First-principles data

A Si atom (in C8H11O2Si; bonded to 2 O and C, and to O of the surface) of the adsorbed product of the step O-H* + SiPh(OMe)3 → O-SiPh(OMe)2* + MeOH on α-cristobalite SiO2 (101) with silanol number α_OH = 4.9 nm⁻² (single silanols) (coverage 0.61 per nm²) was studied in PBEsol ΔSCF on r²SCAN+rVV10 geometries (remark: not checked against measurements; the product may have lower forms), where its core-level Si 2p3/2 binding-energy shift (relative to Si bonded to 3 O and C in gaseous SiPh(OMe)3) equals 0.71 eV.